{"formula": "the gas-phase silylation Ti(CH3)Cl3 + Si2H6 → Ti(SiH3)(CH3)Cl2 + SiH3Cl", "xc": "PW6B95-D3(BJ)//ωB97X-D3(BJ)", "remark": "not checked against measurements", "reaction enthalpy ΔHr (298 K) [kJ mol⁻¹]": 95.2}
{"formula": "gas-phase reaction Sc(MeCp)3 + HF → Sc(MeCp)2F + MeCpH", "xc": "ωB97M(2)//PBE0-D3(BJ)", "remark": "not checked against measurements", "ΔrH(298 K) [kJ mol⁻¹]": -102.0}
{"formula": "gas-phase reaction La(vinyl)3 → LaH(vinyl)2 + C2H2", "xc": "CCSD(T)//PBE0-D3(BJ)", "remark": "not checked against measurements", "ΔrH(298 K) [kJ mol⁻¹]": 186.1}
{"formula": "WOCl₄ + BH₃ → WH(O)Cl₃ + BH₂Cl (gas-phase ligand exchange)", "xc": "PBE0-D3(BJ)//ωB97X-D3(BJ)", "remark": "not checked against measurements", "reaction enthalpy ΔHr (298 K) [kJ mol⁻¹]": -24.5}
{"formula": "the gas-phase ligand exchange MoO2F2 + Al(C2H5)3 → MoO2(C2H5)F + Al(C2H5)2F", "xc": "PBE0-D3(BJ)//ωB97X-D3(BJ)", "remark": "not checked against measurements", "reaction enthalpy ΔHr (298 K) [kJ mol⁻¹]": -87.3}
{"formula": "the gas-phase reaction CH3CH2OH + cyclo[OSiH2OSiH2] → CH3CH2OSiH2OSiH2OH", "case": "second reactant: a molecular model of a siloxane ring of two Si; surface modeled: silica", "xc": "PW6B95-D3(BJ)//ωB97X-D3(BJ)", "remark": "not checked against measurements", "reaction enthalpy ΔHr (298 K) [kJ mol⁻¹]": -124.1}
{"formula": "gas-phase reaction vtms → Si(CH2)(CH3)(CHCH2) + CH4", "case": "vtms: vinyltrimethylsilane, SiC5H12", "xc": "r2SCAN+rVV10//PBE0-D3(BJ)", "remark": "not checked against measurements", "heat of reaction, ΔH, at 298 K [kJ mol⁻¹]": 201.7}
{"formula": "the gas-phase protolysis Pt(MeCp)(CH3)3 + HCl → Pt(MeCp)(CH3)2Cl + CH4", "xc": "ωB97M-V//ωB97X-D3(BJ)", "remark": "this method missed its lab check on transition metals' reaction enthalpies", "reaction enthalpy ΔHr (298 K) [kJ mol⁻¹]": -74.5, "ΔG of reaction at 100 °C and 1 bar [kJ mol⁻¹]": -69.8, "ΔG of reaction at 200 °C and 1 bar [kJ mol⁻¹]": -68.8, "ΔG of reaction at 300 °C and 1 bar [kJ mol⁻¹]": -67.6, "ΔG of reaction at 400 °C and 1 bar [kJ mol⁻¹]": -66.4}
{"formula": "gas-phase reaction Al(CH3CH(CH2)CH3)2I → AlH(CH3CH(CH2)CH3)I + CH3C(CH2)CH3", "xc": "r2SCAN+rVV10//PBE0-D3(BJ)", "remark": "the same calculation in ωB97M-V missed its lab check", "heat of reaction, ΔH, at 298 K [kJ mol⁻¹]": 114.1}
{"formula": "gas-phase reaction NiI2 → NiI + I", "xc": "CCSD(T)//PBE0-D3(BJ)", "remark": "not checked against measurements; the program warned about an electronic state; spin-orbit coupling is treated only roughly", "heat of reaction, ΔH, at 298 K [kJ mol⁻¹]": 221.8}
{"formula": "the gas-phase reaction IrCp(CO)2 → IrCp(CO) + CO", "xc": "ωB97M(2)//PBE0-D3(BJ)", "remark": "not checked against measurements; a ground state's spin is unsure", "heat of reaction, ΔH, at 298 K [kJ mol⁻¹]": 296.4}
{"formula": "gas-phase reaction Nb(NEt2)5 → Nb(NHEt)(NEt2)4 + C2H4", "xc": "r2SCAN-D4//PBE0-D3(BJ)", "remark": "not checked against measurements", "ΔrH(298 K) [kJ mol⁻¹]": 76.0}
{"formula": "gas-phase abstraction Ru(PhEt)(chd) + OH → Ru(cyclo[C(CHCH3)CHCHCHCHCH])(chd) + H2O", "case": "PhEt: ethylbenzene, chd: 1,3-cyclohexadiene", "xc": "PW6B95-D3(BJ)//ωB97X-D3(BJ)", "remark": "the same calculation in ωB97M-V missed its lab check on transition metals' reaction enthalpies", "reaction enthalpy ΔHr (298 K) [kJ mol⁻¹]": -121.7}
{"formula": "AlCl₃ + AlI₃ → AlCl₂I + AlClI₂ (gas-phase ligand exchange)", "xc": "ωB97M-V//ωB97X-D3(BJ)", "remark": "not checked against measurements", "reaction enthalpy ΔHr (298 K) [kJ mol⁻¹]": 1.5, "ΔG of reaction at 100 °C and 1 bar [kJ mol⁻¹]": -6.4, "ΔG of reaction at 200 °C and 1 bar [kJ mol⁻¹]": -8.6, "ΔG of reaction at 300 °C and 1 bar [kJ mol⁻¹]": -10.9, "ΔG of reaction at 400 °C and 1 bar [kJ mol⁻¹]": -13.2}
{"formula": "MoBr₄ + AlH₃ → MoHBr₃ + AlH₂Br (gas-phase ligand exchange)", "xc": "r2SCAN-D4//ωB97X-D3(BJ)", "remark": "not checked against measurements", "reaction enthalpy ΔHr (298 K) [kJ mol⁻¹]": -39.5}
{"formula": "gas-phase reaction MoOI4 → MoOI3 + I", "xc": "r2SCAN-D4//PBE0-D3(BJ)", "remark": "not checked against measurements", "heat of reaction, ΔH, at 298 K [kJ mol⁻¹]": 87.6}